Calculated properties

[r2SCAN] L21 TiMnCo2: density ρ = 7.33 g cm⁻³, energy relative to the most stable decomposition products = -36 meV/atom, cohesive energy per atom = 4.72 eV per atom, DOS at EF = 0.36 per eV per atom
[r2SCAN+rVV10] Na2AuBi (Cmcm, orthorhombic): V/N = 26 Å3/atom
[r2SCAN] LiMgPdH6 (F-43m, cubic): density ρ = 3.37 g cm⁻³, energy relative to the most stable decomposition products = 124 meV/atom, cohesive energy per atom = 2.52 eV per atom, DOS at EF = 0.17 per eV per atom
[PBEsol] SrZrGeO5 (C2/c): theoretical bandgap = 3.6 eV
[PBE] K2TiS3 (Cmc21, orthorhombic): density ρ = 2.25 g cm⁻³, cohesive energy per atom = 4.09 eV per atom
[r2SCAN] MnFePd3 (I41/amd, tetragonal): maximum magnetic moment on an individual atom = 4.05 μ_B, spontaneous magnetization = 0.00 T, absolute spin polarisation at the Fermi level = 0.0 %, ferromagnetic stabilization energy relative to the lowest competing magnetic order = -91.6 meV per magnetic atom
[PBE] CsLuOF2 (P4/mmm, tetragonal): V/N = 18 Å3/atom
[r2SCAN] TiPtGa (P63/mmc, hexagonal): maximum magnetic moment on an individual atom = 0.44 μ_B, spontaneous magnetization = 0.00 T, absolute spin polarisation at the Fermi level = 0.0 %, ferromagnetic stabilization energy relative to the lowest competing magnetic order = -3 meV per magnetic atom
[GW (G₀W₀@HSE06)] Th2IBrCl6 (C2, monoclinic), start: HSE06: theoretical bandgap = 5.6 eV
[r2SCAN] ZrTiAsTe (P3m1, trigonal): formation energy per atom = -1.0 eV per atom
[G₀W₀@r2SCAN] AcMoBO6 (P21, monoclinic), start: r²SCAN: lowest direct r2SCAN+G0W0 bandgap = 6.51 eV, energy difference between the lowest direct and fundamental quasiparticle gaps (G₀W₀, r²SCAN starting point) = 0.30 eV
[PBE] PdPt4Ga3 (Cmmm, orthorhombic): net magnetization = 0.0 Bohr magnetons per atom
[r2SCAN+rVV10] Ge4As2Te7 (R-3m, rhombohedral): density ρ = 6.30 g cm⁻³, energy relative to the most stable decomposition products = 38 meV/atom, cohesive energy per atom = 3.08 eV per atom; vs measured: density = 6.3 g/cm³ (trigonal, X-ray density)
[a learned potential, on a structure that the potential relaxed and DFT didn't] BiC6F3 (P-1): V_MLIP (MLIP-relaxed geometry, not DFT-relaxed) = 11.32 Å3/atom, E_f (MLIP energy and geometry, not DFT-relaxed) = -0.924 eV per atom, ΔE_MLIP vs. competing phases (MLIP-relaxed, not DFT-relaxed) = 26 meV/atom
[r2SCAN+U] Mn2TiMoO6 (P1, triclinic): maximum magnetic moment on an individual atom = 4.15 μ_B, spontaneous magnetization = 0.00 T, ferromagnetic stabilization energy relative to the lowest competing magnetic order = -42.3 meV per magnetic atom
[HSE06] KNdSiS4 (P21, monoclinic) (remark: 4f levels left out): theoretical direct gap Eg^dir = 3.71 eV